Simulation summary

Si(100)-(2×1) with the dangling bond of every dimer atom saturated by one Cl, C atom (in C2H2; bonded to H and C, and to Cl of the surface) of reacted C2H2 (turned into C2H2Cl (with Cl from the slab, on Si)), coverage = 0.85/nm2 | r2SCAN on r2SCAN+rVV10 geometries (remark: other products may be lower) | Bader charge of C (ground state): 0.08 e
Cu(111) (clean surface), C atom (bonded to 2 H, N and C; one of 4 alike) of intact adsorbed Zr(NEtMe)4, coverage = 0.67/nm2 | r2SCAN on r2SCAN+rVV10 geometries | Bader charge of C (ground state): 0.39 e | Bader charge of C (with the core hole, counting its charge): -0.74 e | adsorbate's gain of Bader electrons with the core hole (which overstates the charge transfer): 0.43 | range of the initial-state C 1s shifts over the like atoms (highest less lowest): 0.37 eV
clean m-HfO2(001), C atom (bonded to 3 F and C; C-F 1.33 to 1.36 Å, C-C 1.51 Å) of intact adsorbed hexafluoroacetylacetone (enol), coverage = 0.95/nm2 | r2SCAN on r2SCAN+rVV10 geometries (remark: the surface is metastable, as it has a lower form; at best metastable, as a reacted form is lower; a bond of the surface opens) | Bader charge of C (ground state): 1.81 e | Bader charge of C (with the core hole, counting its charge): 0.84 e | adsorbate's gain of Bader electrons with the core hole (which overstates the charge transfer): 0.16
H/Ru(0001) (1 ML, fcc hollow), C atom (in C16H41HfN4, which has no bond to the surface; bonded to 3 H and C; one of 8 alike) of reacted Hf(NEt2)4 (turned into C16H41HfN4 (with H from the slab, with no bond to the surface)), coverage = 0.63/nm2 | r2SCAN on r2SCAN+rVV10 geometries (remark: other products may be lower) | Bader charge of C (ground state): 0.01 e | range of the initial-state C 1s shifts over the like atoms (highest less lowest): 0.69 eV